Simulation summary

## La<sub>5</sub>Se<sub>6</sub> (space group C2/m)
r2SCAN+rVV10 results
average Bader charge of La: 1.66 e
average Bader charge of Se: -1.38 e

## ZnZrPN (space group R-3m)
r2SCAN results
average Bader charge of Zr: 2.28 e
average Bader charge of Zn: 0.64 e
average Bader charge of P: -1.23 e
average Bader charge of N: -1.69 e

## C<sub>9</sub>H<sub>10</sub>N<sub>4</sub>O<sub>2</sub>S (space group P-1)
r2SCAN+rVV10 results
average Bader charge of C: 0.64 e
average Bader charge of H: 0.17 e
average Bader charge of O: -1.22 e
average Bader charge of N: -1.31 e
average Bader charge of S: 0.18 e

## TiTa5Mo6 (space group Immm)
r2SCAN results
average Bader charge of Ti: 1.20 e
average Bader charge of Ta: 0.51 e
average Bader charge of Mo: -0.63 e